Computed values

DFT-r2SCAN predicts that Bi2 Cd1 Np1 O8 (space group Cmmm) has an energy of formation of -1.7 eV per atom.

DFT-r2SCAN gives Ag1 F4 Sc1 (space group P2_1/c) a volume of 14 Å³ per atom.

DFT-r2SCAN gives Ta3FeRu2 (space group Cmmm) a states at the Fermi level of 0.47 per eV per atom.

DFT-r2SCAN predicts that In4 Mg5 Pd1 (space group P4/mmm) has a unscreened plasma energy of free electrons of 7.82 eV, a least unscreened plasma energy over polarisations of 6.47 eV, a lowest plasmon of 11.69 eV, a plasmonic quality −ε1/ε2 at 633 nm of 1.4, a sunlight absorbed by an opaque piece of 16 % and a daylight through a 10 nm film of 19 %.

DFT-r2SCAN gives Au1 C1 Hf2 (space group Cmcm) a resistivity times mean free path along worst axis of 28.1 ×10⁻¹⁶ Ω m².

DFT-r2SCAN predicts that MnPd4Sb (space group C2/m) has a field gradient Vzz (Mn) of 2.76 ×10²¹ V/m², a field gradient's asymmetry (Mn) of 0.49, a quadrupole coupling size (Mn) of 22.0 MHz, a highest NQR line (Mn) of 6.33 MHz, a field gradient Vzz (Sb) of -3.82 ×10²¹ V/m² and a field gradient's asymmetry (Sb) of 0.48.

DFT-r2SCAN predicts that MnPd7Sb2Te2 (space group I4/mmm) has a states at the Fermi level of 0.38 per eV per atom.

r2SCAN+rVV10 predicts that Cl4 Cs2 F2 Hf1 (space group C2/m) has a hole mass (normal to the ab plane) of 1.5 m_e and a hole mass (along b) of 1.6 m_e.

DFT-r2SCAN predicts that O1 Pb2 Zr6 (space group P4/mnc) has a colour CIELAB (L*) of 75, a colour CIELAB (a*) of 2, a colour CIELAB (b*) of 1 and a colour CIELAB (C*) of 2.

r2SCAN+rVV10 predicts that Ca1 Cs2 Hg2 Se4 (space group C2/m) has a distance to the next valence band of 0.00 eV.

DFT-HSE06 predicts that C2H6N2O (space group P2_1/c) has a calculated band gap of 6.7 eV.

DFT-r2SCAN gives SrRhSbO6 (space group P312) an energy of formation of -1.7 eV per atom.

DFT-r2SCAN predicts that Ge2 Pt1 Sr2 (space group C2/m) has a states at the Fermi level per eV per atom of its element (Sr 4d) of 0.26, a states at the Fermi level per eV per atom of its element (Pt 5d) of 0.23, a states at the Fermi level per eV per atom of its element (Ge 4s) of 0.014 and a states at the Fermi level per eV per atom of its element (Ge 4p) of 0.46.

r2SCAN+rVV10 predicts that C12H18N4NiO3 (space group P-1) has a nearest neighbours (H–O) of 0.97 Å, a nearest neighbours (H–C) of 1.09 Å, a nearest neighbours (C–O) of 1.25 Å, a nearest neighbours (N–C) of 1.29 Å and a nearest neighbours (N–Ni) of 1.82 Å.

DFT-r2SCAN predicts that ScRh4CuAl2 (space group P4/mmm) has a bulk modulus of 195 GPa.

r2SCAN+rVV10 predicts that C10H8CdClN3S (space group P-1) has an energy above hull of 213 meV/atom, a cohesive energy of 4.94 eV/atom and a density of 2.10 g/cm³.